First-principles data

OH-terminated disordered RuO2 layer on Ru(0001) at 3.8 OH/nm², modelling native ruthenium oxide, tetrakis(dimethylamido)titanium adsorbed, 1.57 nm² cell; optB88-vdW//r2SCAN+rVV10 (remark: not checked against measurements; includes a change of the surface's moments; includes a rearrangement of the surface; its electronic state is in doubt; one patch of a glass that a learned potential made); E_ads of the molecule (negative = bound) -3.02 eV
bare ruthenium(0001), reaction Ru(tmm)(CO)3 → Ru(tmm)(CO)2* + CO* (Ru(tmm)(CO)3 = tricarbonyl(trimethylenemethane)ruthenium) at a full inhibitor layer of 1,2-ethanedithiol (bound by ethanedithiol → C2H5S2* + ½ H2; 3.2 per nm²), less one molecule per cell,, 1.57 nm² cell; r2SCAN+rVV10 (remark: an unconfirmed saddle; other bonds change too); transition-state Ru-C distance of the reacting pairs, shorter of the two 2.06 Å; d_long(Ru-C) of the reacting pairs at the TS 3.36 Å; reacting ruthenium–ruthenium internuclear distance in the activated complex 3.34 Å
model SiOCH: methylated a-SiO2, 2.8 Si-CH3 nm⁻², 1.4 OH nm⁻², reaction O-H* + Cu(dmap)2 → O-Cu(dmap)* + Hdmap (Cu(dmap)2 = bis(1-dimethylamino-2-propoxo)copper), 1.45 nm² cell, gas at 10 Pa; transition-state theory on HSE06-D3(BJ)//r2SCAN+rVV10 (remark: r2SCAN+rVV10 missed its lab check on sticking probabilities; one patch of a glass that a learned potential made; the slab may have a lower form); Arrhenius activation energy of the surface reaction starting from the adsorbed state at 250 °C 0.50 eV; log10 of the rate constant from the adsorbed state in s⁻¹ at 250 °C 7.9; base-10 logarithm of the reverse rate coefficient in s⁻¹ at 250 °C 11.4; log10 of the reactive uptake coefficient at 250 °C 0.0
Cu2O(100) with 5.6 bridging OH per nm² (a model of copper's native oxide), carrying the product of O-H* + RuCpEt(CO)2 → O-RuEt(CO)2* + CpH, reaction RuEt(CO)2* + H2 → RuH(CO)2* + C2H6, 1.43 nm² cell, gas at 10 Pa; transition-state theory on rev-vdW-DF2//r2SCAN+rVV10 (remark: not checked against measurements; its electronic state is in doubt; the path was followed in a higher electronic state; the precursor's own reaction is doubtful); Arrhenius activation energy for desorption of the gaseous product at 250 °C 0.17 eV; log10(k_des/s⁻¹) of the gaseous product at 250 °C 12.5
amorphous HfO2 film surface with an areal OH density of 6.7/nm², reaction O-H* + HfCp(NMe2)3 → O-Hf(C5H5)(NMe2)2* + HNMe2 (HfCp(NMe2)3 = (cyclopentadienyl)tris(dimethylamido)hafnium) at a full inhibitor layer of 1-hexyne (bound by BuCCH + OH* → C6H9* + H2O; 5.0 per nm²), 1.19 nm² cell; optB88-vdW//r2SCAN+rVV10 (remark: not checked against measurements; from a constrained structure, not a true saddle; one patch of a glass that a learned potential made); TS energy relative to separated reactants 6.99 eV; barrier height measured from the adsorbed state 8.13 eV; inhibitor-induced shift in transition-state energy (inhibited minus uninhibited surface, each at its best site) 8.72 eV
bare cobalt(0001), reaction CoCp(CO)2 → Co(CO)2* + C5H5* (CoCp(CO)2 = dicarbonyl(cyclopentadienyl)cobalt) at a full inhibitor layer of acetylacetone (enol) (bound by Hacac → C5H7O2* + ½ H2; 2.7 per nm²), 1.47 nm² cell; rev-vdW-DF2//r2SCAN+rVV10 (remark: not checked against measurements; a higher saddle may lie on the way; an unconfirmed saddle; the inhibitors move aside, over an unknown barrier); TS energy relative to separated reactants 1.95 eV; barrier height measured from the adsorbed state 2.42 eV; inhibitor-induced shift in transition-state energy (inhibited minus uninhibited surface, each at its best site) 4.19 eV
bare tungsten(110), reaction C2H5S2* → C2H5S* + S* at a full inhibitor layer of 1,2-ethanedithiol (bound by ethanedithiol → C2H5S2* + ½ H2; 3.4 per nm²), 1.48 nm² cell; rev-vdW-DF2//r2SCAN+rVV10 (remark: r2SCAN+rVV10 missed its lab check on layers' densities and losses); activation energy 0.21 eV
Mo native oxide, modeled as a-MoO3 with 4.1 OH/nm², reaction Ru(tmm)(CO)3 → Ru(tmm)(CO)2* + CO (Ru(tmm)(CO)3 = tricarbonyl(trimethylenemethane)ruthenium) at a full inhibitor layer of pyridine (bound by pyridine → C5H4N* + H*; 2.0 per nm²), 1.46 nm² cell; HSE06-D3(BJ)//r2SCAN+rVV10 (remark: not checked against measurements; its electronic state is in doubt; one patch of a glass that a learned potential made); TS energy relative to separated reactants 0.90 eV; inhibitor-induced shift in transition-state energy (inhibited minus uninhibited surface, each at its best site) -0.13 eV; adsorbed-product state energy with respect to the isolated reactants 0.57 eV; reaction energy including product desorption, relative to the separated reactants 0.93 eV